DFT results

We ran rev-vdW-DF2 on Mo(CO)6 adsorbed on Mo(321) precovered with 10.8 NH per nm² (1.67 nm² cell) and found that its longest Mo-C bond length in the adsorbate is 2.06 Å and its longest C-O bond length in the adsorbate is 1.16 Å.